{"formula": "Au3Ni on amorphous SiO2", "xc": "r2SCAN with HSE06 band edges", "remark": "a learned potential made the glass; doubtful", "hole barrier [eV]": 4.33}
{"formula": "Hf3Mo on amorphous HfO2", "xc": "r2SCAN with HSE06 band edges", "remark": "a learned potential made the glass; doubtful", "hole barrier [eV]": 4.36}
{"formula": "1L Bi2Se3 on an Au(110) electrode", "xc": "r2SCAN+rVV10 with HSE06 band edges", "remark": "this method failed a lab check: a barrier's change between two contacts, against spectra", "hole barrier [eV]": 1.71}
{"formula": "amorphous Al2O3 with a Ta3Ru overlayer", "xc": "r2SCAN with HSE06 band edges", "remark": "a learned potential made the glass; doubtful", "hole barrier [eV]": 4.47}